First-principles data

Crystal & Space group & System & Theory & Remark & Result \\
\hline
ZnSiO3 & Amm2 & - & MACE-MPA-0+D3(BJ) (machine-learned potential) & - & lowest optical phonon frequency at Γ (imaginary shown as negative) 72.03 cm-1 \\
cubic intermetallic ZnRh2In & No. 225 & on the lattice of LiRh2In & r2SCAN+SOC & - & density of states within about 0.2 eV of the Fermi energy 0.308 states/eV per atom \\
trigonal tungsten zirconium molybdenum sulfide W2ZrMoS8 & No. 156 & - & rVV10 & - & C44 9.47 GPa; Hill-averaged Poisson ratio 0.280 \\
trigonal Sn3PtS6Se2 & No. 156 & - & r2SCAN+rVV10 & - & E_f -0.5 eV per atom \\
rhombohedral intermetallic Ba2NiHg & No. 160 & on the lattice of Ba2NiZn & DFT (PBEsol) & - & lowest optical phonon frequency at Γ (imaginary shown as negative) 48.31 cm-1 \\
tetragonal lanthanum iron indium boride LaFe2In2B & No. 123 & - & PET-OMat-S (machine-learned potential) & - & G_VRH 66.01 GPa; Young's modulus (Voigt–Reuss–Hill average) 158.8 GPa; C11 191.6 GPa; C12 30.39 GPa; C13 52.94 GPa; C33 148.2 GPa \\
rhombohedral scandium zirconium nitride Sc2ZrN2 & No. 166 & - & DFT (PBEsol) & - & lowest optical phonon frequency at Γ (imaginary shown as negative) 158.0 cm-1; e-ph resistivity at room temperature (I ∥ ab) 18.08 μΩ-cm; ρph(300 K) along c 43.99 μΩ-cm; dimensionless electron–phonon coupling λel-ph 0.141; electronic mean free path at room temperature 14.90 nm \\
tetragonal intermetallic ZrZnAl2 & No. 123 & on the lattice of ZrAuAl2 & r2SCAN meta-GGA & - & average nearest-neighbour interatomic distance 2.886 angstrom; mean distance d_avg of the 12 nearest atoms from the Zn site 2.909 angstrom \\
Ag2Al2Se3S & C2 & - & r2SCAN meta-GGA & - & electron band mass 0.18 m0 \\
trigonal rubidium potassium platinum carbide RbKPtC2 & No. 156 & - & HSE06 hybrid DFT & - & V/N 26 Å³ per atom \\
monoclinic scandium indium gallium nitride ScInGa2N4 & No. 10 & +2% uniaxial strain along [001] & DFT (PBEsol) & - & energy difference ΔE with respect to the unstrained lattice 3.454 meV/atom; uniaxial stress σ (positive in tension) 5.449 GPa \\
InAl3N3As & R3m & -0.75% biaxial strain in the (0001) plane & DFT (PBEsol) & doubtful: the k-mesh, or the interpolation on it, may be too coarse; without LO-TO splitting & highest Γ-point phonon frequency 751 cm-1 \\
tetragonal intermetallic MnIr2Al3 & No. 123 & - & HSE06 hybrid DFT & doubtful: it relaxed to a cell whose proportions differ from the given one's by over 8% & magnetic moment 0.5 Bohr magnetons per atom \\
orthorhombic Ti2MoWGe4Si4 & No. 21 & - & PET-MAD-S 1.6 (machine-learned potential) & - & speed of sound (shear waves, polycrystal) 3.934 km s⁻¹; elastic Debye temperature θD 532.2 K \\
monoclinic Ta2MoCO2 & No. 6 & - & r2SCAN meta-GGA & - & calculated density 11.91 g/cm³; average nearest-neighbour interatomic distance 2.069 angstrom; cell length a 4.897 angstrom; unit cell dimension b 2.933 angstrom; c-axis lattice parameter 5.428 angstrom; β angle of the conventional unit cell 116.2 degrees \\
Ca2Pd2Zn & Immm & - & r2SCAN meta-GGA & - & E_f -0.7 eV per atom \\
tetragonal molybdenum silicide MoSi & No. 129 & - & HSE06 hybrid DFT & - & V/N 14 Å³ per atom \\
In6P4SbAs & Cm & - & DFT (PBEsol) & - & V/N 27 Å³ per atom \\
monoclinic CsRbH2S2 & No. 6 & +0.75% biaxial strain in the (100) plane & HSE06 hybrid DFT & - & V/N 30 Å³ per atom \\
NbOsSb & F-43m & - & r2SCAN meta-GGA & - & cell length a 6.200 angstrom; calculated density 11.28 g/cm³; average nearest-neighbour interatomic distance 2.685 angstrom \\
cubic lutetium indium sulfide Lu3InS & No. 221 & - & PET-MAD-S 1.6 (machine-learned potential) & - & G_VRH 43.39 GPa; Young's modulus (Voigt–Reuss–Hill average) 111.1 GPa; C11 188.5 GPa; C12 32.12 GPa; C44 28.61 GPa; Hill-averaged Poisson ratio 0.280 \\
Cu10CoNi & I4/mmm & on the lattice of Ir10CoNi & DFT (PBEsol) & - & calculated E_gap 0.0 eV \\
rhombohedral PbGe4SiN8 & No. 160 & - & HISS & - & calculated E_gap 2.6 eV \\
Ta5NbCN2 & P3m1 & - & PBEsol+DMFT & - & largest persistent d-electron local moment in the paramagnet 0.073 Bohr magnetons; maximum short-time (τ = 0) d-shell moment 1.687 Bohr magnetons; quasiparticle mass enhancement 1.019 \\